DFT results

MACE-MPA-0 (machine-learned potential) gives Pt4B (R-3m) an average volume per atom of 14.4 Å³ per atom.
r2SCAN meta-GGA predicts that HfVTa₄Si₄ (P4/m) has an average volume per atom of 15.5 Å³ per atom.
PET-OMat-S (machine-learned potential) predicts that Y3Sc5C2N2S4 (Cm) has an average volume per atom of 16.2 Å³ per atom.
DFT-LDA predicts that GaBSi₄P₂ (I4̄) has an average volume per atom of 17.2 Å³ per atom.